1. NiCu₂Zn (#123), (111) surface: BEEF-vdW, on RPBE's structures (remark: relaxed again to a volume 8% larger than its try's) E_ads of OH (BEEF-vdW) -0.07 eV, E_ads(Cl) from BEEF-vdW -1.20 eV, difference in adsorption energies (Cl minus OH) at the BEEF-vdW level -1.13 eV
2. double perovskite Ba₂ZnWO₆, (111) surface, slab: large: BEEF-vdW, on RPBE's structures E_ads of OH (BEEF-vdW) 0.74 eV
3. DyCuIn (#216), (111) surface: BEEF-vdW, on RPBE's structures E_ads of OH (BEEF-vdW) -2.06 eV, E_ads(Cl) from BEEF-vdW -2.90 eV, difference in adsorption energies (Cl minus OH) at the BEEF-vdW level -0.84 eV
4. Mg₆PdIn₃ (#11), (31-1) surface: BEEF-vdW, on RPBE's structures E_ads of OH (BEEF-vdW) -1.87 eV, E_ads(Cl) from BEEF-vdW -2.07 eV, difference in adsorption energies (Cl minus OH) at the BEEF-vdW level -0.20 eV